Calculated properties

compound & symmetry & system & method & average electron effective mass [mₑ] \\
\hline
anti-Ruddlesden–Popper Ca4As2O & I4/mmm & - & PBEsol & 0.26 \\
SnC & P63mc & - & GLLB-SC & 0.07 \\
Mg3SSe2 & I-4m2 & - & r2SCAN & 0.24 \\
2H-WSe2 & P63/mmc & - & revPBE & 0.46 \\
H2Cd2O2BrCl & P3m1 & 1 + 1 superlattice & PBEsol & 0.27 \\
Zr2SnSiO8 & I-4m2 & - & PBE & 0.72 \\
Al2GaSb3 & I-4m2 & - & PBE & 0.05 \\
BaSrF4 & P4/nmm & 2:2 superlattice & PBE & 0.50 \\
Sc2AlGaN4 & Cm & 1:1 superlattice & PBE & 0.40 \\
AlGaPAs & P-4m2 & 4:4 superlattice & PBEsol & 0.32 \\
Cd4Zn2Se3S3 & Pm & 1:1 superlattice & revPBE+D3(BJ) & 0.11 \\
CaMg2Bi2 & P-3m1 & - & PBE & 0.04 \\